non-crystalline HfO2 layer over a non-crystalline InGaZnO4 underlayer, O atom (bonded to 3 In at 2.07 to 2.18 Å; 2.2 Å from the defect's centre; 4.3 Å into the amorphous InGaZnO4 from the interface) at an O vacancy (charge +2; 5.2 Å into the amorphous InGaZnO4 from the interface) in a stack
functional: HSE06 ΔSCF
remark: atoms' shifts narrowly missed their lab check; one small model of the interface; includes a wider rearrangement of the stack; atoms move off their sites
O 1s BE shift vs. the same atom without the defect: 0.38 eV